amorphous SiO2 with 4.1 OH per nm², tricarbonyl(trimethylenemethane)ruthenium adsorbed on a full inhibitor layer of 1,2,4-triazole (bound by triazole + OH* → C2H2N3* + H2O; 3.4 per nm²), 1.45 nm² cell / optB88-vdW//r2SCAN+rVV10 (remark: not checked against measurements; one patch of a glass that a learned potential made; the slab has a lower form) / molecular adsorption energy (negative if bound) -0.77 eV